Computed values

When ordered Hf₀.₂₅Zr₀.₂₅Ti₀.₅O₂ (P2) is calculated with PBE, the energy of formation is -3.27 eV/atom.
We ran r²SCAN+D3(BJ) on In(101̄1) surface (R3̄m) (14.4 Å thick) (remark: doubtful) and found that its density of states within about 0.2 eV of the Fermi level is 0.529 states/eV per atom.
We ran LDA on the (1 1 0) surface plane of anatase (TiO₂) (6.7 Å thick) and found that its surface energy is 1.67 J/m2. In experiments on TiO2 (anatase, I41/amd), the mean surface energy is 0.74 J/m² (anhydrous surface).
We ran PBEsol on D019 Ti₃In (remark: doubtful: the average over energy may be far from the value at the Fermi level itself, and can even change the other way) and found that its density of states within about 0.4 eV of the Fermi level is 1.198 states/eV per atom.